Calculations on an interstitial carbon atom in ordered ZnSe₀.₂₅S₀.₇₅ (P-43m) (alloy with ordered site occupancies) with r²SCAN (remark: the spin is unsure; a lower state may be missing) yield a μ_C in the PAW sphere at defect charge state q = -1 of 0.40 Bohr magnetons.